DFT results

1. a 2-atom W cluster on β-Si3N4(10-10) with 4.5 NH2 and 4.5 NH per nm², unreacted with the surface: HSE06+D3(BJ)//r²SCAN+rVV10 (remark: the same calculation in r2SCAN+rVV10 missed its lab check; may include a change of the surface itself) energy of the heaped or upright form less the flat-lying form -0.30 eV
2. amorphous InGaZnO4 with a low mass density of 5.53 g cm⁻³, Ga atom (neighbours O at 1.81, 1.81 and 1.87 Å; H at 1.66 Å; nearest metal Zn at 3.03 Å; 1.66 Å from the defect) at an O vacancy holding one H (charge +1; as H on metal; the missing O was bonded to 2 In and 1 Ga; nearest metals Ga at 2.0 Å, In at 2.1 Å, In at 2.7 Å, Ga at 3.0 Å and Zn at 3.3 Å): HSE06 ΔSCF on r²SCAN geometries (remark: not checked against measurements; a learned potential made the glass; without the cell's charged background, about 0.2 eV higher per unit of positive charge) EB(Ga 2p) − ⟨EB(Ga 2p, defect-free film)⟩ 0.15 eV
3. amorphous SiO2 with 4.1 OH per nm², C atom (in C4H11O2Si; bonded to 3 H and C) of the adsorbed product of the step O-Si(nPr)(OMe)2* + H2O → O-Si(nPr)(OH)(OMe)* + MeOH (earlier: Si(nPr)(OMe)3 binds at O-H and loses OMe as MeOH), coverage 0.69 per nm²: PBEsol ΔSCF on r²SCAN+rVV10 geometries (remark: its lab check passed, but had no case like this; one small patch, and a learned potential made the glass; the surface is metastable, as it has a lower form; the product may have lower forms) binding energy Eb of the carbon 1s level with respect to the vacuum level of the surface without adsorbates (calibrated to one measured line) 289.76 eV
4. Si-Si bond cleavage in SiH2(OH)-Si(SiH3)3 (a cluster model of silicon) by OH⁻ in aqueous solution, 3 extra explicit H2O, [etchant] = 1 M, associative pathway: r²SCAN-D4/SMD//B3LYP-D4 (remark: this method missed its lab check; the change with temperature is unreliable) log10(k_Eyring/s⁻¹) per bond at 80 °C with 1 mol/L etchant 4.1
5. vacuum-separated Hf0.5Zr0.5O2 (110) slab containing 6 cation planes and constructed from the tetragonal structure (space group P42/nmc), cations ordered in alternating Hf and Zr planes, 1 HF added to each face of the 26 Å² surface cell, Miller indices for a 3.6 × 3.6 × 5.2 Å cell: HSE06 on r²SCAN+rVV10 geometries (remark: not checked against measurements; it may have no barrier to the lower form; only metastable) E_surf (mean of both faces, relative to the crystal and free HF at 0 K) 0.47 J/m^2, energy measured from the monoclinic (P21/c) bulk and a reservoir of free HF at 0 K 253.1 meV per cation, [E(slab + n HF) − E(bare slab) − n E(HF)]/n -2.194 eV
6. WBr2 adsorbate on the silicon-terminated (112) face of tetragonal-phase WSi2: RPBE//rev-vdW-DF2 (remark: the same calculation in rev-vdW-DF2 missed its lab check) formation energy (reference species: W(s), HBr(g), H2(g)) -1.93 eV
7. product complex of the gas-phase silylation Ta((CH3)3CN)(N(CH3)2)3 + SiH4 → Ta((CH3)3CN)(N(CH3)2)2(SiH3) + HN(CH3)2, spin multiplicity 1: r²SCAN-D4//ωB97X-D3(BJ) (remark: not checked against measurements) 298 K enthalpy referenced to the isolated reactants 16.4 kJ/mol
8. product complex of the gas-phase reaction Al(CH3CH(CH3)O)(CH3)2 + Si(OH)(OSiH3)3 → Al(CH3CH(CH3)O)(CH3)(OH) + Si(CH3)(OSiH3)3, singlet; second reactant: a molecular model of a lone silanol; surface modeled: silica: PW6B95-D3(BJ)//ωB97X-D3(BJ) (remark: not checked against measurements) 298 K enthalpy referenced to the isolated reactants -142.3 kJ/mol
9. rutile TiO2 with 2 Ti replaced by Al and 1 oxygen vacancy in a supercell of 16 formula units, 1 SQS, zero stress, SG Cm, ideal rutile axes a ≤ b, single domain, 0 K, const. strain: DFT (PBEsol) (remark: the same calculation in r2SCAN+rVV10 missed its lab check; the cell is polar, so this may be a frozen ferroelectric's response; undoped rutile TiO2 comes out much too soft) relative permittivity εr in the c direction from the D–E chord between ±1 MV/cm 196, induced dipole moment per unit volume at 1 MV/cm along +c or −c, whichever is dielectrically stiffer 15.03 μC cm⁻², energy-storage density W at E = 1 MV/cm (E ∥ c, stiffer polarity) 6.50 J/cm³, induced polarization at 1 MV/cm in the softer direction along the c axis 19.44 μC cm⁻², volumetric energy density stored on charging to 1 MV/cm along c with the softer bias polarity 8.23 J/cm³
10. HfO2 glass, one H2 molecule, lowest-energy site in one cell, centered 2.18 Å from the nearest atom of the pristine glass, shortest contact H–O 1.97 Å: r²SCAN+rVV10 (remark: not checked against measurements; a learned potential made the glass; for the intact gas, which may also react with the glass) incorporation energy E_inc (free-gas reference, negative means bound) 0.11 eV, zero-point energy correction to the solution energy 0.18 eV
11. vacancy-compensated Gd-doped HfO2 (monoclinic, P21/c) with 6.25% Gd on cation sites and 1.56% vacancies on O sites, +3% biaxial strain relative to the polar phase's (001) plane, lowest-energy orientation for this phase, one Hf30Gd2O63 SQS cell: DFT (PBEsol) (remark: not checked against measurements) min(apc, bpc, cpc) 5.111 Å, middle pseudocubic lattice parameter 5.187 Å, longest pseudocubic axis 5.404 Å
12. reaction Ru(acac)2(CO)2(g) + 1/3 CH3CH(CH3)OH(g) → Ru(s) + Hacac(g) + 1/3 CH3C(CH3)O(g) + 10/3 CH2CO(g) + 1/3 CO2(g), Hacac: acetylacetone (enol), acac: acetylacetonate: CCSD(T) with measured sublimation enthalpies ΔH_rxn(298 K) 4.62 eV
13. 2H-molybdenum ditelluride, hafnium incorporated on the molybdenum sublattice, μi = μi(pure element) for every species: rev-vdW-DF2 with HSE06 band edges (remark: not checked against measurements) defect formation energy at mid-gap -0.88 eV, lowest-formation-energy charge state at midgap -2 e
14. aqueous oxidation of the Si-H bond of Si(AsH2)(SiH3)(OH)-H (a cluster model of silicon with arsenic) by H2O2, alternative to the lowest reaction path found, via single-step oxidation, 3 extra explicit waters, c(etchant) = 1 mol/L: ωB97M-V/C-PCM//B3LYP-D4 (remark: this method missed its lab check; probably too high, as this functional overestimates saddles with a long O-O bond) Gibbs energy of activation at 25 °C taken as the largest increase from the reactants or any preceding minimum 165.1 kJ/mol
15. clean Ge(001)-2×1 with −3.0% in-plane biaxial strain, reaction SiH3CH3(g) → SiH2CH3* + H* (dissociative adsorption) at the two atoms of one dimer (bare Ge and bare Ge), lateral cell area of 2.41 nm²: rev-vdW-DF2//r²SCAN+rVV10 (remark: r2SCAN+rVV10 missed its lab check on barriers) activation barrier from the adsorbed state 0.78 eV, ETS − E(separated reactants) 0.38 eV, Ea,rev 1.59 eV, energetic span δE, max(Ej − Ei) with state j after state i 0.78 eV
16. Ir3MgSi7 (#167), r2SCAN-optimized geometry: r2SCAN meta-GGA average Fermi velocity 4.33 ×10⁵ m/s
17. surface-mediated loss of the CH3CH(CH2)NC(CH3)NCH(CH3)CH3 ligand, Ni(CH3CH(CH2)NC(CH3)NCH(CH3)CH3)* → Ni* + CH3CH(CH2)NC(CH3)NCH(CH3)CH3*, on Al/Ni-terminated NiAl(110): harmonic transition-state theory on rev-vdW-DF2 (remark: this method missed its lab check on barriers; the saddle has no imaginary mode on a rigid slab) log10 kf(200 °C) in s⁻¹ 7.8, log10 kf(300 °C) in s⁻¹ 8.6, log10 kf(400 °C) in s⁻¹ 9.2, log10(k_rev/s⁻¹) at 300 °C, per site at unit coverages 10.2
18. the second transition state in the aqueous cleavage of the Si-Ge bond of SiHF2-GeH3 (a cluster model of SiGe) by F⁻, 3 further explicit waters, etchant at 1 mol/L, associative path; at this point: Si-O forms: B3LYP-D4/C-PCM silicon–germanium separation along the bond to the leaving group 2.442 Å, abs(ν_imag) 72 1/cm, forming Si–O bond distance 2.441 Å, forming bond–leaving group bond angle 84 deg
19. As dangling bond (backed by one As, one Ga and one In) with O in place of the As near the interface of Al2O3 on As-terminated In0.5Ga0.5As(001), 0.9 Å deep in In0.5Ga0.5As, interface 1, top As-terminated In0.5Ga0.5As(001)/Al2O3 interface: HSE06 hybrid DFT (remark: one site in one model; includes a wider rearrangement of the stack; this method missed its lab check) 0/-2 trap level above the In0.5Ga0.5As valence band edge 0.19 eV
20. LuB2C2 (P4/mbm), r2SCAN structure: r²SCAN with spin–orbit coupling + Boltzmann transport with a constant mean free path (remark: the same calculation in r2SCAN missed its lab check) ordinary low-field Hall coefficient RH for B ∥ a at 295 K (negative for electrons) -3.43 ×10⁻¹⁰ m³/C, normal Hall coefficient at 295 K in a weak magnetic field parallel to c (negative for n-type conduction) -1.60 ×10⁻¹⁰ m³/C, ordinary Hall effect (OHE) coefficient averaged over orientations at 295 K (weak field, negative for electrons) -2.82 ×10⁻¹⁰ m³/C
21. non-crystalline In–Ga–Zn oxide with [In]:[Ga]:[Zn] = 2:1:1, O atom (neighbours Ga at 1.98 Å (which has 5 O), Ga at 2.04 Å (5 O), Zn at 2.11 Å (4 O), In at 2.15 Å (5 O); 2.53 Å from the defect) at an O vacancy holding one H (charge +1; as H on metal; the missing O was bonded to 1 In, 1 Ga and 1 Zn; nearest metals Zn at 1.7 Å, In at 2.1 Å, Ga at 2.5 Å, Ga at 3.0 Å and Zn at 3.6 Å): r²SCAN ΔSCF (remark: not checked against measurements; a learned potential made the glass; includes a lasting rearrangement of the glass; without the cell's charged background, about 0.2 eV higher per unit of positive charge) EB(O 1s) − ⟨EB(O 1s, defect-free film)⟩ 0.38 eV
22. the reaction HCO* → CH* + O* on N-terminated ε-TaN(10-11): harmonic transition-state theory on RPBE//rev-vdW-DF2 log10 kf(200 °C) in s⁻¹ 0.5, log10 kf(300 °C) in s⁻¹ 2.8, log10 kf(400 °C) in s⁻¹ 4.4, log10(k_rev/s⁻¹) at 300 °C, per site at unit coverages -11.2
23. wurtzite ZnO (P63mc), F on O's site next to a vacancy of Zn, charge 0, spin 1/2, about C1 symmetry, nucleus: O with 3 Zn at 2.00 to 2.01 Å, with the most spin: DD-PBE0 on HSE06 geometries isotropic ¹⁷O hyperfine constant A_iso -52.1 MHz, ¹⁷O dipolar hyperfine coupling T (A∥ = a_iso + 2T) -123 MHz, eQV_zz/h at the ¹⁷O nucleus -12.8 MHz, N↑ − N↓ in the atom's Voronoi cell 0.835 electrons
24. elementary step Mo(NH2)I3* → Mo(NH)I3* + H* on β-Mo2N(001) (Mo/N termination): optB88-vdW//rev-vdW-DF2 (remark: this method puts whole depositions too far uphill; the program warned about an electronic state; close to its periodic image, so may depend on the cell's size) energy of reaction with all species adsorbed separately 0.25 eV